Relaxed structures from a DFT study of H on N's site at the threading mixed (a+c) dislocation in AlN (P63mc)

They can include metastable forms and reference structures, such as a clean host or a free molecule. Learned potentials proposed many of the starting structures, and made any amorphous part.

The defect in the dipole's cell (Al336HN335), relaxed in r2SCAN:
672
Lattice="18.421 -18.8895 1.8583 18.7425 18.8895 -2.6399 0 0 9.9566" pbc="T T T"
N 13.543 11.797 -1.686
N 22.887 11.658 -1.552
N 16.703 11.745 -1.47
Al 27.491 7.218 -1.429
N 19.825 11.699 -1.429
N 15.295 14.507 -1.365
Al 25.933 9.849 -1.278
N 18.46 14.419 -1.254
N 21.55 14.376 -1.288
Al 24.419 7.217 -1.07
Al 13.497 9.95 -1.138
Al 26.045 4.596 -1.025
Al 15.106 7.206 -0.99
Al 22.865 9.876 -1.001
Al 24.457 12.518 -1.027
N 17.298 17.15 -0.975
N 20.383 17.095 -0.985
Al 18.25 7.216 -0.876
Al 21.354 7.206 -0.902
Al 16.649 9.924 -0.937
Al 19.778 9.898 -0.89
Al 15.136 12.661 -0.931
Al 16.828 4.514 -0.788
Al 19.946 4.518 -0.756
Al 23.021 4.522 -0.828
Al 18.294 12.602 -0.797
Al 21.399 12.571 -0.828
Al 34.513 0.977 -0.657
Al 27.936 2.079 -0.721
Al 31.456 1.23 -0.62
Al 18.683 1.815 -0.565
Al 21.773 1.818 -0.581
Al 24.861 1.859 -0.638
Al 16.946 15.333 -0.607
Al 20.06 15.283 -0.585
Al 29.579 -0.448 -0.463
Al 23.598 -0.877 -0.355
Al 26.675 -0.783 -0.355
N 31.956 4.7 -0.412
Al 18.897 18.008 -0.286
Al 25.469 -3.551 -0.081
Al 9.443 0.447 -0.074
Al 33.439 3.699 -0.135
N 30.386 -4.276 0.008
Al 6.554 0.774 0.05
N 7.104 4.417 -0.015
Al 28.659 -3.433 0.149
Al 3.5 0.864 0.054
Al 27.2 -6.228 0.208
Al 13.182 -3.693 0.231
N 8.842 7.108 0.311
Al 5.439 3.537 0.383
Al 30.432 4.015 0.401
N 10.38 4.272 0.486
N 27.421 7.218 0.453
N 10.411 9.929 0.474
Al 30.36 -6.117 0.568
N 8.717 -4.677 0.625
Al 8.625 3.433 0.604
N 25.893 9.87 0.607
Al 11.769 -6.386 0.698
Al 7.203 6.211 0.703
N 11.966 7.122 0.664
N 7.169 -7.283 0.784
N 24.392 7.215 0.817
N 13.52 9.952 0.779
N 32.626 -1.589 0.925
N 25.907 4.556 0.85
Al 28.98 6.373 0.897
N 15.121 7.195 0.922
N 22.841 9.89 0.891
N 24.409 12.554 0.86
Al 10.258 -9.035 0.963
Al 10.273 -3.889 0.992
N 13.676 4.411 0.972
N 18.257 7.21 1.027
N 21.346 7.205 0.993
Al 27.465 8.99 1.025
N 16.658 9.927 0.97
N 19.77 9.907 1.009
N 15.154 12.674 0.978
Al 32.227 -3.407 1.111
N 16.845 4.494 1.12
N 19.95 4.506 1.144
N 22.984 4.513 1.066
H 28.345 4.813 1.079
Al 10.366 6.128 1.051
N 18.281 12.621 1.105
N 21.367 12.597 1.068
Al 8.744 -6.426 1.194
N 5.816 -4.58 1.159
N 34.536 1.021 1.246
N 27.946 2.005 1.156
Al 11.938 8.979 1.209
N 31.503 1.332 1.268
N 12.504 1.607 1.333
N 15.609 1.758 1.323
N 18.705 1.797 1.339
N 21.796 1.8 1.323
N 24.882 1.83 1.273
Al 25.948 6.339 1.322
N 20.012 15.317 1.316
N 16.907 15.356 1.297
N 29.537 -0.456 1.403
Al 13.553 6.259 1.428
Al 24.397 8.989 1.373
Al 13.517 11.791 1.374
N 7.793 -1.976 1.493
N 20.532 -0.912 1.55
N 23.615 -0.902 1.545
N 26.674 -0.831 1.539
Al 12.16 3.436 1.546
Al 15.072 9.026 1.469
Al 22.903 11.654 1.537
N 4.722 -1.84 1.597
N 11.322 -1.339 1.632
N 14.356 -1.003 1.638
N 17.445 -0.925 1.578
Al 34.255 -0.805 1.6
Al 27.326 3.661 1.553
Al 16.705 6.315 1.607
Al 19.822 6.313 1.645
Al 22.902 6.311 1.556
Al 18.213 9.015 1.588
Al 21.32 8.994 1.558
Al 16.688 11.728 1.599
Al 19.821 11.689 1.65
N 18.85 18.048 1.613
N 22.335 -14.386 1.704
N 19.224 -14.339 1.709
Al 7.38 -3.757 1.72
Al 15.315 3.578 1.726
Al 24.512 3.628 1.681
N 33.389 3.772 1.737
Al 15.261 14.457 1.697
N 16.18 -14.276 1.845
N 19.252 -3.619 1.763
N 22.355 -3.619 1.752
N 25.49 -3.584 1.827
Al 31.299 -0.496 1.788
N 9.417 0.478 1.789
Al 18.435 3.61 1.789
Al 21.509 3.608 1.773
Al 18.436 14.392 1.82
Al 21.535 14.355 1.795
Al 18.85 -17.984 1.932
N 20.942 -11.684 1.864
N 24.089 -11.73 1.932
N 17.844 -11.646 1.95
N 22.558 -9.015 1.938
N 20.948 -6.317 1.883
N 24.076 -6.314 1.931
N 16.179 -3.643 1.865
N 6.564 0.813 1.94
Al 26.5 0.982 1.922
Al 29.685 1.601 1.944
N 19.438 -8.992 1.952
N 17.848 -6.313 1.959
Al 4.386 -3.648 1.972
N 28.68 -3.442 2.05
Al 14.13 0.827 2.015
N 3.52 0.892 1.952
Al 17.2 0.891 2.001
Al 20.286 0.899 1.993
Al 23.379 0.91 1.969
Al 33.084 1.982 2.012
N 16.347 -8.983 2.113
N 25.704 -9.015 2.069
N 27.228 -6.242 2.119
N 13.155 -3.769 2.098
Al 17.276 17.116 2.098
Al 20.357 17.069 2.091
Al 20.744 -15.298 2.201
N 14.776 -11.603 2.198
N 14.78 -6.353 2.177
Al 19.025 -1.808 2.22
Al 22.111 -1.803 2.205
Al 25.208 -1.758 2.228
Al 28.315 -1.589 2.236
Al 11.177 0.515 2.178
N 30.287 3.78 2.2
Al 17.681 -15.262 2.27
Al 15.952 -1.832 2.287
Al 9.487 -1.492 2.329
Al 6.341 -1.023 2.273
Al 3.237 -0.928 2.326
N 5.461 3.571 2.291
Al 19.383 -12.582 2.434
Al 22.483 -12.615 2.419
N 13.263 -8.991 2.43
Al 20.825 -4.508 2.388
Al 23.949 -4.492 2.421
Al 12.902 -1.978 2.394
Al 20.992 -9.901 2.508
Al 19.413 -7.201 2.523
Al 22.518 -7.207 2.503
N 30.409 -6.123 2.49
Al 17.748 -4.512 2.456
N 8.639 3.434 2.493
Al 16.325 -12.542 2.6
N 11.703 -11.637 2.637
Al 17.907 -9.882 2.602
Al 24.115 -9.923 2.561
Al 25.66 -7.183 2.617
N 11.715 -6.358 2.577
Al 14.723 -4.562 2.649
Al 27.132 -4.391 2.577
Al 8.195 1.59 2.647
Al 5.116 1.741 2.65
Al 2.038 1.8 2.648
Al 31.898 4.575 2.648
N 7.231 6.228 2.613
Al 16.35 -7.209 2.683
Al 27.252 -9.938 2.762
N 10.202 -9.016 2.844
N 10.147 -3.674 2.763
N 28.964 6.416 2.767
Al 14.847 -9.861 2.854
Al 28.805 -7.108 2.882
N 27.415 8.982 2.908
Al 13.316 -12.485 2.975
Al 13.297 -7.223 2.997
N 32.169 -3.434 2.989
Al 7.106 4.377 3.047
N 10.421 6.127 2.973
N 8.689 -6.375 3.073
Al 11.706 -4.568 3.096
Al 30.43 -4.286 3.093
N 11.973 8.966 3.126
Al 11.784 -9.878 3.245
N 25.919 6.309 3.209
Al 29 4.638 3.32
N 13.581 6.243 3.338
N 24.363 8.97 3.261
N 13.543 11.797 3.292
Al 10.263 -7.264 3.439
N 12.142 3.445 3.438
N 27.433 3.641 3.358
Al 8.812 7.095 3.371
N 15.09 9.022 3.38
N 22.887 11.658 3.427
N 34.217 -0.768 3.494
N 16.703 6.3 3.513
N 19.804 6.294 3.546
N 22.874 6.283 3.451
N 18.213 9.012 3.492
N 21.304 8.985 3.454
Al 10.383 9.922 3.536
N 16.703 11.744 3.508
N 19.825 11.699 3.549
N 7.282 -3.674 3.587
N 15.296 3.557 3.633
N 24.512 3.595 3.573
Al 10.424 4.299 3.571
Al 27.474 7.249 3.568
N 15.297 14.503 3.613
Al 8.835 -4.636 3.741
N 31.279 -0.532 3.66
N 18.406 3.584 3.693
N 21.48 3.576 3.672
Al 11.948 7.131 3.725
Al 25.931 9.856 3.703
N 18.46 14.419 3.724
N 21.55 14.376 3.69
N 18.87 -17.953 3.833
N 26.457 0.951 3.827
Al 13.497 9.949 3.84
Al 7.217 -7.267 3.88
N 4.321 -3.605 3.865
N 14.105 0.792 3.91
N 17.166 0.858 3.901
N 20.245 0.868 3.894
N 23.336 0.877 3.868
N 29.618 1.468 3.866
N 33.056 2.039 3.893
Al 24.418 7.215 3.903
Al 32.624 -1.658 3.987
Al 13.652 4.452 4.033
Al 26.009 4.593 4.002
Al 15.105 7.206 3.988
Al 16.649 9.923 4.042
Al 22.865 9.876 3.977
Al 24.456 12.52 3.951
Al 15.137 12.659 4.048
N 17.3 17.148 4.002
N 20.384 17.095 3.993
N 20.758 -15.27 4.104
N 18.985 -1.84 4.12
N 22.076 -1.834 4.106
N 25.177 -1.794 4.131
N 28.272 -1.645 4.132
N 11.158 0.546 4.053
Al 18.249 7.216 4.102
Al 21.352 7.206 4.077
Al 19.777 9.898 4.088
N 17.676 -15.228 4.167
N 15.913 -1.87 4.183
N 9.431 -1.39 4.232
N 6.284 -0.971 4.176
N 3.183 -0.883 4.227
Al 16.826 4.514 4.192
Al 19.94 4.519 4.225
Al 23 4.526 4.164
Al 18.294 12.602 4.181
Al 21.399 12.571 4.15
N 19.381 -12.561 4.331
N 22.495 -12.592 4.322
Al 5.83 -4.603 4.255
N 17.707 -4.539 4.35
N 20.797 -4.529 4.289
N 23.934 -4.512 4.329
N 12.885 -2.031 4.273
Al 34.516 0.975 4.327
Al 24.856 1.847 4.337
Al 27.906 2.04 4.289
N 20.987 -9.892 4.408
N 19.39 -7.209 4.42
N 22.51 -7.213 4.407
Al 31.477 1.209 4.36
Al 12.505 1.671 4.402
Al 15.592 1.788 4.396
Al 18.682 1.815 4.413
Al 21.771 1.816 4.398
Al 16.946 15.332 4.371
Al 20.06 15.283 4.394
N 16.305 -12.516 4.488
N 17.886 -9.874 4.495
N 24.126 -9.918 4.469
N 25.67 -7.195 4.53
N 14.664 -4.594 4.533
N 27.132 -4.424 4.495
Al 29.58 -0.434 4.506
N 8.145 1.652 4.538
N 1.994 1.843 4.546
N 5.075 1.788 4.549
N 31.841 4.646 4.529
Al 17.39 -17.042 4.555
N 16.309 -7.222 4.572
Al 7.741 -2.05 4.591
Al 20.511 -0.895 4.627
Al 23.596 -0.88 4.626
Al 26.67 -0.798 4.637
N 14.806 -9.87 4.741
N 27.28 -9.949 4.679
Al 4.691 -1.872 4.674
Al 11.294 -1.22 4.726
Al 14.344 -0.96 4.713
Al 17.429 -0.901 4.655
Al 18.898 18.007 4.692
Al 19.252 -14.373 4.792
Al 22.353 -14.416 4.778
N 28.836 -7.128 4.8
Al 19.239 -3.602 4.842
Al 22.336 -3.6 4.826
Al 33.404 3.704 4.806
Al 16.212 -14.313 4.944
N 13.247 -12.506 4.852
Al 20.954 -11.698 4.942
N 13.245 -7.241 4.88
Al 16.18 -3.615 4.95
Al 25.467 -3.557 4.899
Al 9.443 0.446 4.905
Al 17.874 -11.664 5.034
Al 24.083 -11.743 5
Al 19.448 -8.992 5.033
Al 22.553 -9.013 5.013
Al 17.855 -6.302 5.043
Al 20.941 -6.305 4.96
Al 24.059 -6.299 5.004
N 11.624 -4.643 4.965
N 30.388 -4.276 4.985
Al 6.554 0.773 5.028
Al 3.499 0.864 5.032
N 7.103 4.417 4.963
N 11.747 -9.876 5.122
Al 25.684 -9.016 5.135
Al 28.663 -3.432 5.128
Al 16.375 -8.987 5.203
Al 27.201 -6.228 5.186
Al 13.183 -3.692 5.208
N 28.939 4.677 5.218
Al 14.823 -11.647 5.299
N 10.206 -7.288 5.319
Al 14.805 -6.328 5.27
N 8.842 7.108 5.289
Al 5.437 3.537 5.361
N 27.422 7.261 5.444
Al 13.318 -8.99 5.52
Al 30.36 -6.118 5.546
Al 30.501 3.88 5.527
N 10.38 4.272 5.464
N 10.411 9.929 5.452
N 8.717 -4.675 5.603
Al 8.625 3.433 5.582
N 11.967 7.122 5.643
N 25.892 9.882 5.589
Al 11.803 -11.617 5.737
Al 11.77 -6.383 5.676
Al 7.202 6.211 5.682
N 7.168 -7.279 5.761
Al 29.013 6.412 5.811
N 24.398 7.216 5.789
N 13.52 9.952 5.757
N 24.408 12.558 5.839
Al 10.256 -9.03 5.938
N 32.633 -1.599 5.894
N 26.034 4.573 5.871
N 15.122 7.195 5.901
N 16.659 9.926 5.949
N 22.841 9.891 5.868
Al 10.273 -3.887 5.969
N 13.677 4.411 5.951
Al 10.366 6.128 6.029
N 18.261 7.209 6.005
N 21.354 7.203 5.972
Al 27.468 9.012 6.013
N 19.771 9.906 5.987
N 21.367 12.596 6.047
N 15.155 12.673 5.957
N 5.816 -4.579 6.137
Al 32.229 -3.414 6.086
N 16.849 4.494 6.099
N 19.964 4.506 6.124
N 23.028 4.512 6.051
N 18.282 12.62 6.083
Al 8.743 -6.423 6.171
N 34.537 1.018 6.228
N 31.511 1.308 6.236
N 24.885 1.826 6.234
N 27.959 1.997 6.167
Al 11.939 8.979 6.188
N 12.505 1.607 6.311
N 15.61 1.758 6.301
N 18.707 1.797 6.316
N 21.798 1.8 6.299
Al 25.966 6.366 6.304
Al 24.398 8.991 6.349
N 20.012 15.317 6.295
N 16.907 15.356 6.276
N 29.551 -0.476 6.37
Al 27.626 3.789 6.4
Al 13.553 6.259 6.406
Al 15.072 9.026 6.448
Al 13.517 11.791 6.353
N 17.344 -16.997 6.452
N 7.793 -1.975 6.471
N 20.532 -0.911 6.528
N 23.615 -0.897 6.525
N 26.677 -0.819 6.529
Al 12.161 3.436 6.524
Al 22.915 6.311 6.537
Al 21.322 8.993 6.536
Al 22.903 11.654 6.515
N 4.722 -1.84 6.575
N 11.323 -1.338 6.61
N 14.357 -1.002 6.616
N 17.445 -0.924 6.556
Al 34.258 -0.808 6.579
Al 24.595 3.631 6.645
Al 16.707 6.314 6.586
Al 19.828 6.312 6.624
Al 18.214 9.015 6.567
Al 16.688 11.728 6.578
Al 19.822 11.689 6.628
N 18.852 18.047 6.591
N 22.333 -14.386 6.682
N 19.216 -14.339 6.688
Al 7.38 -3.756 6.699
N 19.252 -3.619 6.742
N 22.355 -3.617 6.731
Al 15.318 3.579 6.705
Al 21.536 3.609 6.75
N 33.405 3.775 6.678
Al 15.26 14.458 6.675
N 16.161 -14.273 6.826
N 20.941 -11.684 6.842
N 16.18 -3.641 6.844
N 25.491 -3.581 6.807
Al 31.314 -0.521 6.766
N 9.417 0.478 6.768
Al 18.443 3.61 6.767
Al 18.436 14.392 6.798
Al 21.535 14.355 6.773
Al 18.849 -17.983 6.911
N 24.089 -11.73 6.91
N 17.841 -11.648 6.927
N 19.437 -8.993 6.93
N 22.558 -9.015 6.917
N 17.848 -6.315 6.938
N 20.948 -6.317 6.861
N 24.076 -6.313 6.91
N 6.564 0.813 6.918
N 3.52 0.892 6.93
Al 23.387 0.92 6.945
Al 26.504 1.014 6.902
Al 29.678 1.506 6.943
N 25.703 -9.015 7.047
Al 4.386 -3.648 6.951
N 28.68 -3.443 7.026
Al 14.131 0.827 6.993
Al 17.201 0.892 6.979
Al 20.289 0.902 6.971
Al 33.082 1.988 6.988
N 16.345 -8.989 7.093
N 27.228 -6.242 7.097
N 13.157 -3.767 7.076
Al 17.279 17.115 7.077
Al 20.358 17.069 7.069
Al 17.67 -15.26 7.249
Al 20.74 -15.297 7.179
N 14.766 -11.625 7.184
N 14.783 -6.349 7.154
Al 19.025 -1.807 7.198
Al 22.113 -1.8 7.183
Al 25.209 -1.752 7.206
Al 28.316 -1.592 7.218
Al 11.177 0.516 7.156
Al 15.953 -1.832 7.265
Al 9.488 -1.493 7.307
Al 6.341 -1.023 7.251
Al 3.237 -0.928 7.304
N 5.461 3.571 7.269
N 30.435 3.638 7.291
Al 19.381 -12.582 7.412
Al 22.482 -12.615 7.397
N 13.271 -8.98 7.405
Al 17.748 -4.512 7.434
Al 20.825 -4.508 7.366
Al 23.949 -4.49 7.399
Al 12.903 -1.977 7.372
Al 20.992 -9.901 7.486
Al 24.115 -9.923 7.539
Al 19.413 -7.202 7.502
Al 22.518 -7.207 7.481
N 30.409 -6.123 7.469
N 8.639 3.434 7.471
Al 16.324 -12.544 7.585
N 11.735 -11.596 7.613
Al 17.906 -9.884 7.581
Al 25.66 -7.183 7.595
N 11.719 -6.353 7.556
Al 14.724 -4.56 7.628
Al 27.132 -4.391 7.555
Al 8.195 1.59 7.626
Al 5.116 1.741 7.628
Al 2.038 1.8 7.625
N 7.231 6.228 7.591
Al 27.252 -9.938 7.74
Al 16.349 -7.212 7.661
N 10.147 -3.671 7.74
Al 31.978 4.564 7.679
N 28.96 6.344 7.697
Al 14.841 -9.87 7.83
N 10.206 -9.005 7.821
Al 13.291 -12.513 7.945
Al 28.805 -7.108 7.86
N 27.423 8.969 7.896
Al 13.301 -7.218 7.975
N 32.17 -3.435 7.965
Al 7.106 4.377 8.025
N 10.421 6.127 7.952
N 8.689 -6.37 8.051
Al 11.707 -4.564 8.073
Al 30.431 -4.286 8.072
N 11.973 8.966 8.105
Al 11.795 -9.861 8.224
N 25.912 6.324 8.185
N 24.361 8.97 8.237
N 27.573 3.751 8.327
Al 29.204 4.596 8.348
N 13.581 6.243 8.317
Al 8.812 7.095 8.349
Al 10.264 -7.257 8.416
N 12.143 3.445 8.417
N 22.878 6.284 8.431
N 15.09 9.022 8.359
N 21.305 8.984 8.432
N 34.221 -0.769 8.473
N 24.542 3.591 8.527
Al 10.424 4.299 8.549
N 16.704 6.3 8.491
N 19.806 6.294 8.524
N 18.213 9.013 8.47
Al 10.383 9.922 8.514
N 7.282 -3.672 8.566
N 31.29 -0.533 8.64
N 15.297 3.557 8.611
N 21.492 3.576 8.646
Al 8.835 -4.633 8.72
N 18.41 3.584 8.67
Al 11.948 7.131 8.703
N 18.872 -17.954 8.811
N 4.32 -3.603 8.843
N 23.342 0.885 8.85
N 26.463 0.99 8.805
N 29.587 1.376 8.834
Al 7.216 -7.259 8.86
N 14.105 0.792 8.889
N 17.167 0.858 8.879
N 20.247 0.869 8.872
N 33.055 2.05 8.871
Al 32.63 -1.654 8.975
N 11.159 0.545 9.031
Al 13.653 4.452 9.011
N 20.76 -15.271 9.082
N 17.684 -15.231 9.143
N 18.986 -1.84 9.098
N 22.077 -1.831 9.084
N 25.18 -1.784 9.106
N 28.271 -1.657 9.114
Al 5.829 -4.6 9.234
N 15.912 -1.87 9.162
N 9.431 -1.389 9.21
N 6.284 -0.97 9.154
N 3.183 -0.882 9.205
N 19.382 -12.56 9.309
N 22.496 -12.592 9.3
N 17.706 -4.539 9.328
N 20.797 -4.528 9.267
N 23.935 -4.509 9.307
N 12.884 -2.032 9.252
N 20.988 -9.892 9.386
N 24.126 -9.918 9.447
N 19.39 -7.208 9.398
N 22.51 -7.212 9.386
Al 12.506 1.671 9.381
Al 15.593 1.787 9.375
Al 17.392 -17.043 9.533
N 16.309 -12.517 9.471
N 17.886 -9.874 9.473
N 25.67 -7.195 9.509
N 14.662 -4.596 9.513
N 27.13 -4.426 9.473
N 8.145 1.652 9.517
N 1.994 1.843 9.525
N 5.075 1.788 9.527
N 16.307 -7.223 9.55
Al 7.741 -2.049 9.569
Al 17.428 -0.901 9.633
Al 20.512 -0.894 9.605
N 14.803 -9.873 9.715
N 27.28 -9.949 9.657
Al 4.691 -1.872 9.653
Al 11.293 -1.22 9.705
Al 14.343 -0.961 9.692
Al 19.256 -14.373 9.77
Al 22.354 -14.415 9.756
N 13.248 -12.529 9.822
N 28.836 -7.128 9.779
Al 19.239 -3.602 9.82
Al 22.336 -3.599 9.804
Al 16.224 -14.318 9.915
Al 20.955 -11.698 9.92
N 13.243 -7.248 9.861
Al 20.941 -6.305 9.938
N 11.623 -4.645 9.943
Al 16.179 -3.617 9.928
Al 17.876 -11.663 10.015
Al 24.083 -11.743 9.979
Al 19.448 -8.991 10.012
Al 22.553 -9.012 9.991
Al 17.854 -6.302 10.02
Al 24.059 -6.297 9.982
N 11.744 -9.894 10.108
Al 25.684 -9.016 10.114
Al 16.372 -8.988 10.179
Al 14.803 -6.332 10.249
Al 14.819 -11.649 10.269
N 10.206 -7.293 10.297
Al 13.315 -9 10.502
Al 11.79 -11.65 10.7
N 17.346 -16.998 11.43
